DFT results

Crystal & Symmetry & Case & lab value & Theory & Remark & Result \\
\hline
AuWZr$_{2}$ & P4/mmm & - & - & r²SCAN & - & density of states within about 0.2 eV of the Fermi level 0.732 states/eV per atom; mean Fermi velocity 4.380 10⁵ m/s; shear modulus (Hill average) 45.06 GPa; Young's modulus (Hill average) 123.1 GPa; elastic constant C11 230.8 GPa; elastic constant C12 131.4 GPa \\
Mg$_{2}$Pb$_{3}$S$_{3}$Se$_{2}$ & R$\bar{3}$m & - & - & mTASK & - & mean electron effective mass 0.35 electron masses \\
BaO$_{6}$SbSrY & I$\bar{4}$ & - & - & PET-OMAD-S (machine-learned potential) & - & volume 14 Å³ per atom \\
AgMn$_{2}$S$_{4}$Sn & I$\bar{4}$2m & - & - & v2-sregTM & - & net magnetic moment 0.0 μB per atom \\
NbS$_{4}$Se$_{4}$W$_{3}$ & Imm2 & +3% uniaxial deformation along [001], cell otherwise fixed & - & r2SCAN+D3(BJ) & - & density of states within about 0.4 eV of the Fermi level 0.289 states/eV per atom; energy relative to the unstrained cell 11.26 meV/atom; uniaxial stress, positive in tension 5.790 GPa \\
rock-salt NbC & Fm-3m & - & zone-centre TO phonon 17 THz, or 567 cm⁻¹ (zone-centre optical mode, TO and LO not distinguished) & r²SCAN & without LO-TO splitting & highest zone-center phonon frequency 511 cm⁻¹ \\
orthorhombic ReWNb$_{2}$S$_{8}$ & No. 38 & - & - & SG4 & - & density of states within about 0.4 eV of the Fermi level 0.357 states/eV per atom \\
iron(III) sulfide & P$\bar{3}$1c & - & - & BLYP & - & density of states within about 0.4 eV of the Fermi level 0.885 states/eV per atom; spin polarisation near the Fermi level -39.35 % \\
CsF$_{6}$Ir & R$\bar{3}$m & - & - & PBEsol+SOC & - & net magnetic moment 0.1 μB per atom \\
PdPb3 & Pmmn & - & - & GGA-PBEsol & - & volume 26 Å³ per atom \\
Fe$_{5}$Pb & P$\bar{3}$m1 & FM & - & GGA-PBEsol & doubtful & mean distance to the nearest neighbour 2.412 Å \\
α-ThSi2-type lanthanum disilicide & I4$_{1}$/amd & - & - & WC & - & density of states within about 0.4 eV of the Fermi level 0.533 states/eV per atom \\